First-principles data

formula; symmetry; system; functional; remark; result
zinc-blende GaP; F-43m; vacancy of Ga, net spin 2 μB at charge -1 and 1 μB at charge -2; HSE06 + one-dimensional multiphonon theory; "the carrier changes its orbital on the way; from an extrapolated curve; other routes probably dominate; such values missed their lab check badly, and real capture can be far faster"; "direct MPE hole capture cross section at 300 K (initial charge -2) 1.6e-21 cm²; direct MPE hole capture cross section at 150 K (initial charge -2) 2.3e-23 cm²; direct MPE hole capture cross section at 450 K (initial charge -2) 4.8e-20 cm²; direct multiphonon rate coefficient for hole capture at T = 300 K into the defect with initial charge q = -2 2.2e-14 cm³/s; activation energy of the hole capture cross section near 300 K for charge state -2 0.20 eV"
rhombohedral perovskite AlLaO3; -; Sr(La) center; r2SCAN with HSE06 band edges; "a further charge may be stable; this method missed its lab check"; "highest stable charge q 0.00 e; minimum stable charge q_min -1 e"
m-HfO2; -; Ti(Hf)-Lu(Hf), spin-1 center in the +1 charge state, symmetry close to C1; PBEsol on HSE06 geometries; -; "summed spin population Σρ(Hf) -0.07 electrons; summed spin population Σρ(Lu) 0.01 electrons; summed spin population Σρ(O) 2.08 electrons; summed spin population Σρ(Ti) -0.03 electrons"
Ge–Si bond oxidation by aqueous H2O2/HCl in the GeH(SiH3)(OH)-SiH3 cluster model of SiGe; -; multi-step oxidation pathway, 3 extra explicit waters, 1 mol L⁻¹ pre-associated etchant; r2SCAN-D4/SMD//B3LYP-D4; this method missed its lab check; product-complex free energy at 25 °C, referenced to the free reactants -441.3 kJ mol⁻¹
Sb-doped GaN (P63mc, 2.78% of N sites substituted, 1.2×10²¹ cm⁻³); -; periodically repeated neutral dopants, lattice constants fixed at the undoped r2SCAN values, no SOC; r2SCAN; "the same calculation in HSE06 missed its lab check; other states lie between the host-like edges"; calculated Eg(doped) − Eg(undoped), taken between host-like band edges 0.197 eV
Si–N bond cleavage by H3PO4 together with H3O⁺ in the silicon nitride cluster model Si(NH2)(OH)2-NHSiH3 in aqueous solution; -; 3 additional explicit water molecules, 1 M preassociated etchant, associative pathway; ωB97M-V/SMD//B3LYP-D4; this method missed its lab check; "electronic energy of the reactant complex relative to the isolated reactants -103.5 kJ mol⁻¹; electronic energy of TS1 (Si–O bond formation) relative to the isolated reactants -91.2 kJ mol⁻¹; electronic energy of intermediate 1 (adduct) referenced to the infinitely separated reactants -125.5 kJ mol⁻¹; electronic energy ΔE of the second TS (transfer of H) measured from the separated reactants -101.5 kJ mol⁻¹; electronic energy of the addition intermediate Int2 relative to the separated-reactant asymptote -146.1 kJ mol⁻¹; electronic energy ΔE of the third TS (rupture of the Si–N bond) measured from the isolated reactants -111.6 kJ mol⁻¹"
CoCl2(10-14) with one added CoCl2 unit; -; reaction Co* + 2 Cl* + 2 CH3OH(g) → Co(OCH3)2(g) + 2 HCl(g) at the added Co atom (originally bonded to 4 Cl), 1.49 nm² cell; HSE06-D3(BJ)//r2SCAN+rVV10; r2SCAN+rVV10 missed its lab check on which materials etch; total reaction energy per atom removed 3.10 eV
surface step chd* → cyclo[CH2CHCHCHCHCH]* + H* on the Ir(111) surface carrying 6.8 preadsorbed Cl per nm²; -; 1.03 nm² cell, chd: 1,3-cyclohexadiene; harmonic transition-state theory on optB88-vdW//rev-vdW-DF2; "the same calculation in rev-vdW-DF2 missed its lab check on clean surfaces' barriers; the barrier may be too high, as the path starts above the reactants' lowest state; the layer rearranges into a higher form than its reference, and a lower one may exist; may be too fast, as any rise to the separated fragments isn't counted"; "decadic logarithm of the forward rate coefficient in s⁻¹ at 200 °C 6.4; decadic logarithm of the forward rate coefficient in s⁻¹ at 300 °C 7.6; decadic logarithm of the forward rate coefficient in s⁻¹ at 400 °C 8.4"
beta-Ga2O3; -; H(i)-Ca(Ga), lowest-energy configuration for each charge state; HSE06; not checked against measurements; "minimum principal component of the elastic dipole tensor for q = 0 (positive = expansive) 9.9 eV; intermediate principal elastic dipole component, charge 0 (sign convention: positive = expansive) 16.9 eV; largest eigenvalue of the defect force-dipole tensor at charge 0 (positive when the defect expands the lattice) 17.6 eV"
4H-SiC; -; Os(Si) center, 4H polytype, charge -1, spin 1/2, on the hexagonal site of Si, about Cs symmetry, nucleus: Si with 4 C at 1.87 to 1.90 Å, 3.09 Å from the atom with the most spin; HSE06; the isotropic part lacks core polarization; "smallest-magnitude principal value of the ²⁹Si hyperfine tensor -22.6 MHz; ²⁹Si principal hyperfine coupling constant (intermediate in magnitude) -23.1 MHz; silicon-29 hyperfine interaction along the principal axis of strongest coupling -27.1 MHz"
amorphous In-Ga oxide (In:Ga = 3:1); -; "O atom (bonded to 2 In and 1 Ga; 3.03 Å from the defect) at an O vacancy (charge 0; the missing O was bonded to 3 In; nearest metals In at 1.6 Å, In at 2.2 Å, In at 2.6 Å, In at 2.8 Å and Ga at 3.0 Å)"; r2SCAN; "such values missed their lab check; a learned potential made the glass"; "C_Q(¹⁷O) 4.72 MHz; EFG asymmetry parameter η 0.40"
gas-phase reaction Ta(CH3)(OH)2Cl2 + H2O → Ta(OH)3Cl2 + CH4; -; -; transition-state theory with Eckart tunneling on ωB97M-V//ωB97X-D3(BJ); this method missed its lab check on rates; "decadic logarithm of the fraction of reactive collisions in the infinite-pressure limit at 100 °C -7.0; decadic logarithm of the fraction of reactive collisions in the infinite-pressure limit at 200 °C -6.5; decadic logarithm of the fraction of reactive collisions in the infinite-pressure limit at 300 °C -6.2; decadic logarithm of the fraction of reactive collisions in the infinite-pressure limit at 400 °C -5.9"
the reaction Al(CH3CH(CH2)CH3)(Me-amd)* → Al(Me-amd)* + CH3CH(CH2)CH3* on Al/Cu-terminated θ-CuAl2(101); -; Me-amd: N,N'-dimethylacetamidinate; rev-vdW-DF2; -; "breaking Al-C bond distance at the TS 2.54 Å; rigid-slab imaginary frequency at the first-order saddle point, given as a positive number 52 cm^-1; Bader charge on the adsorbate in the transition state (net) 0.36 e; ΔZPE‡ (forward) -0.02 eV"
H3PO4-assisted hydrolysis of the B-O bond in B(OH)2-OSi(OH)3 (a borosilicate glass cluster model) in aqueous solution; -; 3 additional explicit water molecules, 1 M etchant, associative mechanism; ωB97M-V/SMD//B3LYP-D4; this method missed its lab check; Eel(product complex) − Eel(separated reactants) -53.0 kJ mol⁻¹
monoclinic ZrO2; No. 14; Sc(Zr)-Mg(Zr), lowest-energy configuration for each charge state; r2SCAN; "the pair may not be bound; its two charges lie on unlike sites or axes; not checked against measurements"; "(3-/-) defect level above the top of the valence band 0.83 eV; pressure coefficient of the (-1/-3) transition level relative to the valence band maximum 11 meV/GPa; ∂(E_CBM − ε(-1/-3))/∂P -10 meV/GPa"
unsupported (-111) nanosheet comprising 6 cationic layers of m-HfO2 (P21/c); -; with 2 H2O taken up on each face, doped with 1 Al for Hf and 1 interstitial H per 44 Å² cell, dopants in the second cation layer; r2SCAN+rVV10; this method missed its lab check; E(Al in the given layer) − E(Al at the film center) -0.125 eV per Al
In2O3 in the Ia-3 structure with 1.56% substitution of In by Nb (4.8×10²⁰ cm⁻³); -; neutral dopant in a periodic supercell, site coordinated by 6 O, undoped r2SCAN lattice parameters, site symmetry 2, without SOC; r2SCAN; the same calculation in HSE06 missed its lab check; "electron conductivity effective mass 0.397 m_e; Drude plasma frequency 1.82 eV"
cubic ZnS; -; P(S) center, charge +3, C1 symmetry, local vibrational mode: the 3rd highest of 4 found about its light atoms, mostly of atoms other than the defect's P, in a phonon gap; RPBE at r2SCAN's lattice; "its lab check passed, but had no case like this; the defect has a further local mode, which wasn't calculated; the cell may be too small"; harmonic vibrational frequency (64-site supercell, single k-point) 265 cm^-1
RuSi; No. 221; one extra Sn atom, occupying a Si site after displacing its Si atom; r2SCAN; -; "local magnetic moment on Sn 0 μB; relaxation volume 33.0 Å^3; nearest Sn–Ru separation 2.64 Å; nearest Sn–Si separation 2.77 Å"
α-cristobalite SiO2(101) with 4.9 single silanols per nm²; -; loss peak (mostly the O-H stretch of weakly hydrogen-bonded OH bonded to Si) in the infrared difference spectrum (after less before, reacting groups only, field normal to the surface, 20 cm-1 line width) of the step O-SiMe3* + SiH2Cl2 → O-SiH2Cl* + SiMe3Cl (earlier: SiMe3(NMe2) binds at O-H and loses NMe2 as HNMe2), 1.6 nm² cell; r2SCAN+rVV10; "not checked against measurements; the product may have lower forms"; integrated IR intensity of a single line as high as the loss peak, per cell 17 km/mol
gas-phase dissociative ionization e⁻ + Cr(CO)4(SMe2) → Cr(CO)4⁺ + Me2S + 2 e⁻; -; -; r2SCAN-D4//ωB97X-D3(BJ); "not checked against measurements; a ground state's spin is unsure"; 0 K thermochemical threshold energy 9.31 eV
A-type La2O3; -; Zr(La) center, charge 0, spin 1/2, about Cs symmetry, nucleus: La with 7 O at 2.36 to 2.69 Å, 4.02 Å from the atom with the most spin, mean of 2 alike; DD-PBE0 on HSE06 geometries; this charge is never the stable one; net unpaired spin inside the atomic Voronoi polyhedron 0.005 electrons
amorphous In-Zn-O with In:Zn = 5:1; -; "Zn atom (bonded to 4 O; 2.36 Å from the defect) (the higher in coupling of 2 such) at an O vacancy holding two H (charge +2; as one H on metal and a hydroxyl; the missing O was bonded to 3 In; nearest metals In at 2.0 Å, In at 2.1 Å, In at 2.3 Å, Zn at 3.4 Å and In at 3.6 Å)"; r2SCAN; "such values missed their lab check; a learned potential made the glass"; "⁶⁷Zn C_Q 17.1 MHz; EFG asymmetry parameter η 0.65"
rutile TiO2; P42/mnm; vacancy of Ti, net spin 1 μB at charge -3 and 0 μB at charge -4; HISS; "one charge is never the lowest (negative U); depends on the cell's size; such barriers missed their lab check, and real ones can be far lower"; classical barrier for electron capture at charge state -3 (configuration-coordinate diagram) 0.36 eV
zinc-blende ZnTe; -; Mn(i) center; r2SCAN+rVV10; -; dNN(Mn–Zn) at q = +2 2.77 Å
c-Si; -; Te(Si)-Au(Si), charge 0, spin 1/2, about Cs symmetry, nucleus: Te with 3 Si at 2.56 to 2.57 Å and 1 Au at 2.75 Å, part of the defect, 2.75 Å from the atom with the most spin; DD-PBE0 on HSE06 geometries; -; net unpaired spin inside the atomic Voronoi polyhedron 0.009 electrons
TiSi2; No. 63; C49 structure, axes a < c < b, uniaxial tension along [100], other stresses relaxed; r2SCAN; "not checked against measurements; in r2SCAN an instability sets in before the peak"; engineering tensile strain at peak stress 17.5 %
zinc-blende GaAs; No. 216; W(i) center, charge +3, spin 3/2, about Td symmetry, nucleus: As with 4 Ga at 2.37 to 2.47 Å, 5.06 Å from the atom with the most spin, mean of 4 alike; DD-PBE0 on HSE06 geometries; the isotropic part lacks core polarization; "isotropic part of the ⁷⁵As hyperfine interaction 8.08 MHz; ⁷⁵As anisotropic hyperfine constant b (A∥ = a + 2b) 2.60 MHz"
otherwise H-covered diamond(111); -; "reaction NH2* → NH* + H* (decomposition of an adsorbed fragment; the group's H moves to a surface C atom that is two bonds from its site) at two neighbouring top atoms (C-NH2 and bare C), in-plane supercell area of 0.88 nm²"; transition-state theory on r2SCAN+rVV10; this method missed its lab check on barriers; "log10 of the first-order rate constant for barrier crossing in 1/s at 700 °C 6.5; log10 of the first-order rate constant for barrier crossing in 1/s at 900 °C 7.6; log10 of the first-order rate constant for barrier crossing in 1/s at 1100 °C 8.4"
amorphous In-Ga oxide (In:Ga = 1:5); -; O atom (bonded to 3 Ga at 1.82 to 1.91 Å), defect-free, quenched sample 7; LAK on r2SCAN geometries; "such values missed their lab check; a learned potential made the glass"; C_Q(¹⁷O) 4.28 MHz
amorphous In-Zn oxide (In:Zn = 1:5); -; "Zn atom (bonded to 4 O; 2.67 Å from the defect) at an O vacancy holding one H (charge +1; as H on metal; the missing O was bonded to 4 Zn; nearest metals Zn at 1.9 Å, Zn at 2.0 Å, Zn at 2.2 Å, Zn at 2.3 Å and Zn at 2.7 Å)"; r2SCAN; "such values missed their lab check; a learned potential made the glass"; "⁶⁷Zn C_Q 10.8 MHz; EFG asymmetry parameter η 0.62"
diamond-cubic Ge; -; C(Ge)-C(Ge), total magnetization (μB): 0 for q = -2, 1 for q = -3, metastable minimum for q = -2; HSE06; "the pair isn't bound at some charges; other motions may carry the capture; such barriers missed their lab check, and real ones can be far lower"; Marcus barrier for hole capture in charge state -3 0.49 eV